First-principles data

Crystal & Method & Remark & Result \\
\hline
reaction Ni(EtCp)2* → Ni(cyclo[C(CHCH3)CHCHCHCH])(EtCp)* + H* on Si-terminated NiSi2(111) & RPBE//rev-vdW-DF2 & - & forward activation barrier from the adsorbed reactant 0.62 eV; transition-state energy relative to the gas-phase reactant 0.50 eV \\
the reaction SiCl3F* → SiCl2F* + Cl* on Mo/Si-terminated tetragonal MoSi2(110) & r2SCAN+rVV10//rev-vdW-DF2 & the same calculation in rev-vdW-DF2 missed its lab check; the saddle has no imaginary mode on a rigid slab; the barrier may be too low, as DFT didn't follow the whole path & forward activation barrier from the adsorbed reactant 0.47 eV; transition-state energy relative to the gas-phase reactant -1.17 eV \\
decomposition of chemisorbed or physisorbed NH$_2$CH$_2$CH$_2$NH$_2$ to surface-bound NH$_2$CH$_2$CH$_2$NH and H on Al/Ni-terminated NiAl(110) & r2SCAN+rVV10//rev-vdW-DF2 & the same calculation in rev-vdW-DF2 missed its lab check & forward activation barrier from the adsorbed reactant 0.88 eV; transition-state energy relative to the gas-phase reactant -0.83 eV \\
SiHF(ads) → SiF(ads) + H(ads) on the W(110) surface & RPBE//rev-vdW-DF2 & - & forward activation barrier from the adsorbed reactant 0.03 eV \\